HSE06-D3(BJ)//r²SCAN+rVV10 with a ωB97M-V cluster correction gives the reaction O-SiHCl2* + H2O → O-SiCl2(OH)* + H2 (co-reactant's ligand exchange; following O-H* + SiHCl3 → O-SiHCl2* + HCl; the grafted Si is bonded to one O of the surface) on α-cristobalite SiO<sub>2</sub>(101) surface with 4.9 single silanol groups/nm² (cell area 1.63 nm²) (remark: not checked against measurements) an adsorption energy before reaction (negative if bound) of -0.70 eV, a reaction energy (from the separated reactants to the separated products) of -1.16 eV, a reaction energy (from the separated reactants to the adsorbed products, before desorption) of -1.23 eV and a desorption energy of the gaseous product of 0.07 eV.